Simulation summary

ordered Ge0.5Si2.5C (Amm2)
functional: DFT-r2SCAN
remark: doubtful: it includes the strain energy of another functional's geometry
energy of mixing ΔE_mix (reference states: Ge3Si5 and C3Si5, both in space group Amm2): 183.8 meV per atom